First-principles data

PBEsol predicts that tetragonal ordered Ba0.5Ca0.5HfO3 [#123] has an atomic volume of 14 Å³/atom.
PBEsol gives monoclinic CdMnTe2 [#8] (uniaxial [100] strain of +3%, laterally clamped) (remark: doubtful) an orientationally averaged effective hole mass (harmonic average) of 0.364 mₑ and a strain energy per atom of 4.951 meV per atom.
LDA predicts that orthorhombic GeSi8C [#44] (shear strain of +2.25% between the [010] and [100] directions) has a calculated band gap Eg of 0.0 eV.
EAM (force field) gives orthorhombic FePtPd2Ni4 [#25] (under biaxial strain of +0.5% in the (010) plane) a strain energy per atom of 0.303 meV per atom and a mean in-plane normal stress in the tension-positive convention of 0.753 GPa.